| Formula | Symmetry | Functional | Electron-electron repulsion parameter μ |
|---|---|---|---|
| MoPt2 | Immm | a calculation of the electrons' pair interaction (RPA screening on LDA's bands) | 0.24 |